Simulation summary

formula & space group & system & functional & result & lab value \\
\hline
SnHfS₄ & P3m1 & substitutional P impurity at the S site (site 3 of 4), 25% P substitution & PBE+D3(BJ) & a-axis length 3.568 Å; c-axis lattice parameter 11.90 Å; ⟨d⟩ from the doped site to its 3 NNs 2.688 Å; per-atom volume change ΔV/V0 -1.656 % & - \\
gray arsenic & - & - & GGA-PBEsol & a-axis length 3.786 Å; c-axis lattice parameter 10.14 Å; density 5.929 g/cm^3; average distance from each atom to its closest neighbor 2.537 Å; mean As–neighbor distance (6 nearest neighbors) 2.782 Å & a = 3.76, c = 10.555 Å (arsenic structure, 299 K, X-ray diffraction), density 5700 kg/m³, or 5.7 g/cm³ (grey, rhombohedral) \\
NbTaLi₂O₆ & R3 & substitutional Sn impurity at the Nb site, sublattice concentration 1/4 & GGA-PBE & a-axis length 5.200 Å; c-axis lattice parameter 14.01 Å; ⟨d⟩ from the doped site to its 6 NNs 2.078 Å; per-atom volume change ΔV/V0 0.817 % & - \\
Al₂CS & R3m & substitutional P impurity at the C site, at a (0001) biaxial strain of -2% (ordered structure's axes), site fraction 1/7 & GGA-PBE & a-axis length 3.386 Å; c-axis lattice parameter 18.55 Å; ⟨d⟩ from the doped site to its 4 NNs 2.295 Å; per-atom volume change ΔV/V0 0.899 % & - \\
wurtzite carborundum & - & - & GGA-PBE & a-axis length 3.092 Å; c-axis lattice parameter 5.074 Å; density 3.170 g/cm^3; average distance from each atom to its closest neighbor 1.893 Å; smallest separation between two non-hydrogen atoms 1.893 Å & a = 3.082, c = 5.039 Å (α, hexagonal), density 3.18 g/cm³ (α (2H), single crystal, whiskers) \\
ZrTiSi4 & Amm2 & - & GGA-PBE & a-axis length 3.626 Å; cell length b 3.623 Å; c-axis lattice parameter 14.24 Å; density 4.463 g/cm^3; average distance from each atom to its closest neighbor 2.544 Å; minimum atomic pair distance r_min 2.408 Å & - \\
YAlO₃ & P3m1 & substitutional N impurity at the O site (next to 1 Al), 8.33% N substitution & GGA-PBE & a-axis length 3.329 Å; c-axis lattice parameter 6.701 Å; mean dopant–nearest-neighbour distance 1.837 Å; per-atom volume change ΔV/V0 1.399 % & - \\
HgCd₅S₃Te₃ & Pm & - & GGA-PBE & a-axis length 7.685 Å; cell length b 4.458 Å; c-axis lattice parameter 10.87 Å; density 5.537 g/cm^3; average distance from each atom to its closest neighbor 2.649 Å; interaxial angle β in the conventional cell 90.47 degrees & - \\
SiSSe & - & substitutional As impurity at the Se site in a sheet, sublattice concentration 1/12 & GGA-PBE & a-axis length 3.393 Å; vertical height h between the lowest and highest atoms 2.874 Å; ⟨d⟩ from the doped site to its 3 NNs 2.464 Å; areal strain based on area per atom -0.734 % & - \\
NaCdO2 & R-3m & Mn substituting for Cd, 25% Mn & GGA-PBEsol & a-axis length 3.243 Å; c-axis lattice parameter 15.96 Å; ⟨d⟩ from the doped site to its 6 NNs 1.916 Å & - \\
BaSrTiZrO6 & F-43m & Bi substituting for Ti, 1 in 4 & GGA-PBEsol & a-axis length 8.180 Å; ⟨d⟩ from the doped site to its 6 NNs 2.171 Å; per-atom volume change ΔV/V0 3.080 % & - \\
CrHf₂N₃ & P3̄m1 & substitutional Zr impurity at the Hf site, 25% Zr substitution & GGA-PBE & a-axis length 3.172 Å; c-axis lattice parameter 7.426 Å; ⟨d⟩ from the doped site to its 6 NNs 2.283 Å; per-atom volume change ΔV/V0 0.619 % & - \\
AlInPAs & R3m & substitutional S impurity at the P site, at a (0001) biaxial strain of +3% (ordered structure's axes), site fraction 1/7 & GGA-PBEsol & a-axis length 4.195 Å; c-axis lattice parameter 19.74 Å; ⟨d⟩ from the doped site to its 4 NNs 2.597 Å; per-atom volume change ΔV/V0 0.002 % & - \\
Zr₃HfC₄ & Cmmm & -2.4% biaxial strain in the (110) plane & GGA-PBEsol & a-axis length 6.423 Å; cell length b 6.674 Å; c-axis lattice parameter 4.542 Å & - \\
Ge3Si3N8 & P-6 & O substituting for N (next to 3 Ge), 12.5% O & r²SCAN & a-axis length 7.960 Å; c-axis lattice parameter 2.994 Å; ⟨d⟩ from the doped site to its 3 NNs 1.933 Å; per-atom volume change ΔV/V0 3.626 % & - \\
In₂SSe & - & isolated sheet & GGA-PBE & a-axis length 4.001 Å; average distance from each atom to its closest neighbor 2.617 Å; vertical height h between the lowest and highest atoms 5.279 Å; mean S–neighbor distance (3 nearest neighbors) 2.572 Å & - \\